Within r2SCAN with HSE06's shift, a-Zr0.54La0.38Ba0.08O1.73 (remark: a learned potential made the glass) is found to have a computed Tauc optical gap of 5.24 eV and a RI at 633 nm of 2.089.
Within DFT (r2SCAN), a-La0.38Al0.3Hf0.17Nb0.15O1.74 (remark: a learned potential made the glass) is found to have a static dielectric constant of 18.3.
Within DFT (r2SCAN), amorphous Zn80W14In6 oxide (remark: a learned potential made the glass) is found to have a static dielectric constant of 14.6.
amorphous Ge29Sb22Te49 was studied in r2SCAN with HSE06's shift (remark: a learned potential made the glass; this method failed a lab check: Tauc gap, between like materials), where its computed Tauc optical gap equals 0.454 eV.
a-Zr0.65Y0.21La0.14O1.82 was studied in r2SCAN with HSE06's shift (remark: a learned potential made the glass), where its computed Tauc optical gap equals 5.12 eV and its RI at 633 nm equals 2.132.
amorphous silicon calcium oxynitride (Ca/(Si+Ca) = 0.28, N/(N+O) = 0.32) was studied in r2SCAN with HSE06's shift (remark: a learned potential made the glass), where its computed Tauc optical gap equals 5.40 eV and its RI at 633 nm equals 1.716.
Within DFT (r2SCAN), a-Se0.78Sb0.17Sn0.05 (remark: a learned potential made the glass) is found to have a static dielectric constant of 13.7.
Co0.7Si0.13B0.12P0.05 metallic glass was studied in DFT (r2SCAN) (remark: a learned potential made the glass), where its density ρ equals 7.742 g/cm3, its mean coordination number ⟨r⟩ equals 11.9, its average bond length equals 2.430 Å and its formation energy equals -0.0955 eV/atom.
a-Ta0.57Al0.43O2.07 was studied in r2SCAN+rVV10 (remark: a learned potential made the glass), where its density ρ equals 6.193 g/cm3, its Young's modulus (Y) equals 104 GPa, its average cation coordination number equals 5.17, its average bond length equals 1.902 Å and its formation energy equals -3.08 eV/atom.
Within r2SCAN with HSE06's shift, a-Te0.89Ge0.11 (remark: a learned potential made the glass) is found to have a RI at 1550 nm of 4.910.
Within DFT (r2SCAN), amorphous In20Ge13Se67 (remark: a learned potential made the glass) is found to have a static dielectric constant of 14.4.
a-La0.69Zr0.31O1.66 was studied in DFT (r2SCAN) (remark: a learned potential made the glass), where its static dielectric constant equals 24.3.
Within DFT (r2SCAN), a-Se0.52As0.27Ge0.13S0.08 (remark: a learned potential made the glass) is found to have a static dielectric constant of 9.49.
amorphous Ta54La46 oxide was studied in DFT (r2SCAN) (remark: a learned potential made the glass), where its static dielectric constant equals 20.6.
Within r2SCAN with HSE06's shift, a-Te0.48Ge0.47Ag0.05 (remark: a learned potential made the glass; this method failed a lab check: Tauc gap, between like materials) is found to have a computed Tauc optical gap of 0.392 eV.
a-Ta0.53Al0.38Ti0.09O2.08 was studied in r2SCAN+rVV10 (remark: a learned potential made the glass), where its density ρ equals 6.021 g/cm3, its Young's modulus (Y) equals 109 GPa, its average cation coordination number equals 5.18, its average bond length equals 1.911 Å and its formation energy equals -3.10 eV/atom.
Within r2SCAN+rVV10, amorphous Zr70Si20Al10 oxide (remark: a learned potential made the glass) is found to have a density ρ of 4.714 g/cm3, a Young's modulus (Y) of 116 GPa, an average cation coordination number of 5.75, an average bond length of 2.040 Å and a formation energy of -3.47 eV/atom.
Within r2SCAN with HSE06's shift, a-Se0.65As0.27In0.08 (remark: a learned potential made the glass) is found to have a RI at 1550 nm of 2.854.
Within DFT (r2SCAN), a-Zr0.51Ta0.4Y0.09O2.16 (remark: a learned potential made the glass) is found to have a static dielectric constant of 19.8.
Within r2SCAN+rVV10, amorphous Sn44In37Zr19 oxide (remark: a learned potential made the glass) is found to have a density ρ of 6.552 g/cm3, a Young's modulus (Y) of 128 GPa, an average cation coordination number of 6.00, an average bond length of 2.122 Å and a formation energy of -2.15 eV/atom.
amorphous silicon boron oxynitride (B/(Si+B) = 0.17, N/(N+O) = 0.83) was studied in r2SCAN with HSE06's shift (remark: a learned potential made the glass), where its computed Tauc optical gap equals 4.65 eV and its RI at 633 nm equals 1.935.
Within DFT (r2SCAN), a-Ga0.43Ge0.3Zn0.27O1.52 (remark: a learned potential made the glass) is found to have a static dielectric constant of 11.2.
Within r2SCAN with HSE06's shift, amorphous Hf76Y19La5 oxide (remark: a learned potential made the glass) is found to have a computed Tauc optical gap of 5.58 eV and a RI at 633 nm of 2.066.
a-Te0.68Ge0.2Ga0.12 was studied in r2SCAN+D3 (remark: a learned potential made the glass), where its formation energy equals -0.0482 eV/atom.
a-Ta0.69Hf0.2Si0.11O2.34 was studied in r2SCAN+rVV10 (remark: a learned potential made the glass), where its density ρ equals 7.432 g/cm3, its Young's modulus (Y) equals 103 GPa, its average cation coordination number equals 5.62, its average bond length equals 1.969 Å and its formation energy equals -3.13 eV/atom.
Within r2SCAN+rVV10, a-Ge0.44Te0.36As0.2 (remark: a learned potential made the glass) is found to have a density ρ of 5.334 g/cm3, a Young's modulus (Y) of 31.0 GPa, a mean coordination number ⟨r⟩ of 3.08, an average bond length of 2.600 Å and a formation energy of 0.0841 eV/atom.
a-Ti0.56Nb0.36Hf0.08O2.18 was studied in DFT (r2SCAN) (remark: a learned potential made the glass), where its static dielectric constant equals 25.3.
a-Te0.56Ge0.44 was studied in r2SCAN with HSE06's shift (remark: a learned potential made the glass; this method failed a lab check: Tauc gap, between like materials), where its computed Tauc optical gap equals 0.423 eV.
Fe0.44B0.35Co0.21 metallic glass was studied in DFT (r2SCAN) (remark: a learned potential made the glass), where its density ρ equals 7.284 g/cm3, its mean coordination number ⟨r⟩ equals 11.7, its average bond length equals 2.361 Å and its formation energy equals -0.0382 eV/atom.
Within r2SCAN with HSE06's shift, amorphous Si50Y24B18Al8 oxide (remark: a learned potential made the glass) is found to have a computed Tauc optical gap of 6.77 eV and a RI at 633 nm of 1.635.
a-Al0.46Hf0.21Ti0.18Mg0.15O1.62 was studied in r2SCAN with HSE06's shift (remark: a learned potential made the glass), where its computed Tauc optical gap equals 4.52 eV and its RI at 633 nm equals 1.941.
a-Hf0.79Nb0.21O2.1 was studied in r2SCAN with HSE06's shift (remark: a learned potential made the glass), where its computed Tauc optical gap equals 4.48 eV and its RI at 633 nm equals 2.122.